Computed values

GGA-PBE gives tetragonal BaPbNb₂O₆ (No. 123) a ΔEf of -2.41 eV per atom.
LDA predicts that trigonal In₃Ga₅Se₆S₂ (No. 156) (remark: doubtful: it includes the strain energy of another functional's geometry) has a ΔEf of -0.54 eV per atom.
SevenNet-l3i5 (machine-learned potential) gives orthorhombic AlPb₂TaO₆ (No. 38) a ΔEf of -2.20 eV per atom.
GGA-PBE gives hexagonal MoNi (No. 187) a ΔEf of 0.15 eV per atom.
SevenNet-0 (machine-learned potential) predicts that SbB3N4 (Pmm2) (remark: doubtful: it includes the strain energy of another functional's geometry) has a ΔEf of -0.18 eV per atom.
GGA-PBE predicts that GaSbSeTe2 (R3m) (remark: doubtful: it includes the strain energy of another functional's geometry) has a ΔEf of -0.18 eV per atom.
GGA-PBE gives ZrTiS4 (Pmmn) a ΔEf of -1.33 eV per atom.
SevenNet-0 (machine-learned potential) gives orthorhombic Sr₂CaRu₃O₉ (No. 65) a ΔEf of -1.74 eV per atom.
PBE+D3(BJ) gives Cd5S2SeTe2 (I-4m2) (remark: doubtful: it includes the strain energy of another functional's geometry) a ΔEf of -0.49 eV per atom.
LDA gives Si3C2Ge (P3m1) (remark: doubtful: it includes the strain energy of another functional's geometry) a ΔEf of 0.14 eV per atom.
GGA-PBEsol predicts that hexagonal YNiPdAl₃ (No. 194) has a ΔEf of -0.75 eV per atom.
SevenNet-l3i5 (machine-learned potential) gives monoclinic InAlGa₂O₆ (No. 8) a ΔEf of -1.98 eV per atom.